formula & symmetry & system & theory & remark & result \\
\hline
hydroxylated hexagonal La2O3(0001) (10.0 OH nm⁻²) & - & reaction O-H* + O-AlCl2* → (O)2AlCl* + HCl (later ligand exchange; following O-H* + AlCl3 → O-AlCl2* + HCl; the grafted Al is bonded to one O and one OH of the surface), 1.20 nm² surface cell & ωB97M-V//r2SCAN+rVV10 & not checked against measurements; the initial surface has a lower form & reaction energy to the separated products 1.61 eV \\
SiCl2F2(ads) → SiClF2(ads) + Cl(ads) on NiSi(010) (Ni/Si termination, b < a < c) & - & - & rev-vdW-DF2 & not checked against measurements & energy of reaction with all species adsorbed separately -1.07 eV \\
the aqueous conversion of [Pb(C2H3O2)2(H2O)] (roughly square pyramidal, singlet, ligand bound by 4 carboxyl O) to [Pb(C2H3O2)2(H2O)2] (pentagonal pyramidal, singlet, ligand bound by 4 carboxyl O) & - & balanced by liquid water; ligand, in any protonation state: acetate & LC-ωPBE-D3(BJ)/SMD//B3LYP-D4 with no outer waters & not checked against measurements & standard ΔG at 25 °C 15.5 kJ/mol \\
an extra Rh atom in amorphous ZrO2 & - & charge +3, Fermi level at mid-gap, mean over cells' lowest sites & DFT (r2SCAN) & not checked against measurements; a learned potential made the glass & solution energy relative to bulk Rh 1.79 eV; dissolution energy with respect to a free Rh atom -3.62 eV \\
Mo(C6H6)2(ads) → Mo(C6H6)(ads) + C6H6(ads) on O-covered Mo(110), initial O coverage 11.4 atoms nm⁻² & - & surface cell area 1.75 nm² & harmonic transition-state theory on optB88-vdW//rev-vdW-DF2 & the same calculation in rev-vdW-DF2 missed its lab check on clean surfaces' barriers; the layer has a lower arrangement that the search missed; the path may rise further; only an estimate, as no saddle converged & log10 of the reactive sticking probability at 300 °C, assuming no blocking by the layer 0.0 \\
RhAl (rhodium aluminide) & Pm-3m & vacancy-assisted Ru migration, Rh-site substitutional–vacancy pair, vacancy also on the Rh site & DFT (r2SCAN) & not checked against measurements; activation energies built on it missed their lab check & migration barrier in all three dimensions 4.18 eV; peak energy of the highest impurity–vacancy exchange step, measured from the most strongly bound impurity–vacancy pair 4.18 eV \\
Ag_i in a-SiCN:H ([H] = 39 at.%) & - & average of the lowest-energy sites of the cells & DD-PBE0 on r2SCAN geometries & not checked against measurements; the glass is a bond-switching model & (+/-) CTL above the VBM 3.09 eV \\
stepped W(110) surface with a single Ni adatom at a close-packed step & - & - & transition-state theory on r2SCAN+rVV10 & this method missed its lab check on barriers; the slab's magnetism may be an artefact & rate constant k(25 °C) per path for hops along the step's lower edge 780 s⁻¹; rate constant k(100 °C) per path for hops along the step's lower edge 70000 s⁻¹; rate constant k(250 °C) per path for hops along the step's lower edge 1.2e+07 s⁻¹; rate constant k(400 °C) per path for hops along the step's lower edge 2e+08 s⁻¹ \\
P-4m2 GaAlAs2 with 3.4×10²⁰ Cd atoms/cm³ occupying 3.12% of the Ga positions & - & non-SOC calculation, ordered alloy host at its undoped r2SCAN lattice constants, periodic neutral impurity array & LAK on r2SCAN geometries & not checked against measurements & no. of itinerant holes per dopant atom 1 \\
Ru & Fm-3m & in tension along [211], other stresses relaxed & DFT (r2SCAN) & this method missed its lab check; in r2SCAN an instability sets in before the peak & ideal tensile strength (first maximum of the true stress) 47.6 GPa; σ_ideal/E 0.094 \\
AlSc & Pm-3m & iron impurity atoms dissolved, chemical potentials bounded by the elemental phases or spontaneous vacancy formation, competing compounds not considered & RPBE on r2SCAN geometries & the same calculation in r2SCAN missed its lab check; may not be converged with the cell's size; this route is in doubt & equilibrium Ea for Sc-vacancy-assisted diffusion from the ground-state site, Sc-rich 3.75 eV; Q (V_Sc mechanism, equilibrium, Al-rich, from the most stable site) 1.24 eV \\
clean anatase TiO2(101) & - & S atom (bonded to 2 C, and to Ti of the surface) of intact adsorbed thiophene, θ = 0.86 nm⁻² & r2SCAN ΔSCF on r2SCAN+rVV10 geometries & its lab check passed, but had no case like this & S 2p3/2 core ionization energy (relative to the vacuum level of the surface with no adsorbate, calibrated using one experimental peak) 169.48 eV \\
polar orthorhombic (Pca21) HfO2 with Ce on 12.5% of the cation sites & - & (001) film at 0% biaxial strain, one quasi-random Hf28Ce4O64 cell, uniform polarization reversal with oxygen crossing the cation planes, through Pbcm & HSE06 on r2SCAN+rVV10 geometries & not checked against measurements & activation barrier for ferroelectric switching 193.6 meV per formula unit \\
solid NiF2 & P42/mnm & etch reaction NiF2(s) + 2 pyridine(g) → NiF2(py)2(g) (py = pyridine) & rev-vdW-DF2//r2SCAN+rVV10 & only r2SCAN+rVV10 has a lab check's verdict; a structure isn't fully relaxed; another spin state is close in energy & ΔE_rxn per atom removed (overall reaction) -0.52 eV \\
α-cristobalite SiO2(101) with 4.9 Si-H per nm² & - & O atom (in HO2; bonded to O, and to Si of the surface) of reacted O3 (split into OH (with H from the slab, on Si) and HO2 (with H from the slab, on Si)), coverage 0.61 per nm² & r2SCAN ΔSCF on r2SCAN+rVV10 geometries & its lab check passed, but had no case like this; other products may be lower & initial-state term of ΔEB(O 1s) relative to the substrate line 0.99 eV \\
fcc Ir Σ5 (001) twist grain boundary containing P & - & solute swapped for an Ir atom 0.9 Å from the plane of the boundary, one per 0.74 nm² of boundary area & DFT (r2SCAN) & this method missed its lab check & E_seg relative to a substitutional site in bulk Ir (negative if bound) -1.62 eV \\
amorphous ternary oxide containing indium and zinc in a mole ratio of 1 to 1 & - & O atom (bonded to 1 In and 2 Zn at 1.93 to 2.07 Å), undefected host, quenched structure no. 7 & DFT (r2SCAN) & such values missed their lab check; a learned potential made the glass & ¹⁷O NMR quadrupolar coupling parameter C_Q 5.27 MHz; electric-field-gradient (EFG) asymmetry η 0.70 \\
(001)-oriented polar orthorhombic Hf0.5Zr0.5O2 (space group Pca2_1) between short-circuited nitrogen-terminated TiN(111) electrodes & - & 8 cation planes thick, ordered alloy, rock-salt TiN strained to fit the film, abrupt single-domain model, polarization counted from cubic fluorite, with 1 O added for each outermost cation at its top interface & PBEsol with a finer k-mesh on r2SCAN+rVV10 geometries & not checked against measurements; an electrode reconstructed & energy difference between the two polarisation directions (upward minus downward) 0.06 J/m² \\
clean AlAs(001)-c(4×4)β & - & neutral P atom on As's site, 1.28 nm² cell & ωB97M-V//r2SCAN+rVV10 & r2SCAN+rVV10 missed its lab check & segregation energy E(L1) − E(L8) 0.46 eV; segregation energy from the eighth atomic layer to the second atomic layer (a fourfold site next to two anions) (negative if favourable) 0.11 eV; segregation energy from the eighth atomic layer to the second atomic layer (a threefold site next to one anion) (negative if favourable) 0.24 eV; segregation energy from layer 8 to layer 4, negative if favorable -0.10 eV; segregation energy from the eighth atomic layer to the sixth atomic layer (negative if favourable) 0.01 eV \\
gas-phase abstraction ScCp2Cl + SiH3 → ScCp2 + SiH3Cl & - & - & r2SCAN-D4//ωB97X-D3(BJ) & the same calculation in ωB97M-V missed its lab check on activation energies; the saddle lies below the separated products & ΔH‡(298 K) relative to separated reactants on the doublet surface -27.9 kJ/mol \\
Au substituting for Ru in amorphous Ru50Ti50 & - & mean of the per-site values & RPBE on r2SCAN geometries & the same calculation in r2SCAN missed its lab check; a learned potential made the glass; some hops end in hardly any well; some hops differ from the host atom's; sites were chosen for an easy hop of the host's atom & activation energy of the vacancy hop relative to that of Ru itself (difference in barriers minus vacancy binding) -0.44 eV \\
PtAl2 & Fm-3m & - & DFT (r2SCAN) & not checked against measurements & area-normalized bulk ballistic conductance G_bal/A along [100] at 300 K 0.921 ×10¹⁵ S/m² \\
HfF4 (100) with one HfF4 unit added & - & reaction Hf* + 4 F* + 3 H2(g) → HfH3F(g) + 3 HF(g) at the added Hf atom (originally bonded to 6 F), 1.52 nm² surface cell & RPBE//r2SCAN+rVV10 & r2SCAN+rVV10 missed its lab check on which materials etch & ΔE_rxn per atom removed (overall reaction) 6.36 eV \\
cluster of 2 cobalt atoms on the (100) face of silicon (2×1 reconstruction), with one OH and one H coadsorbed on every dimer and all OH lined up on one side of the row & - & most stable structure found, including reactions with the surface & DFT-PBEsol & the same calculation in r2SCAN+rVV10 missed its lab check; an atom lies within the surface; it reacts with the surface, and a lower structure may well be missing & island binding energy per atom with respect to well-separated adatoms (> 0 if bound) -0.49 eV; per-atom energy with the bulk metal as zero 1.15 eV; per-atom atomisation energy of the adsorbed cluster into gas-phase atoms, leaving the clean slab 4.67 eV \\